Calculated properties

Na3TaF8 (space group C2/c) by DFT (r2SCAN) (remark: doubtful) → electron effective mass 7.52 m_e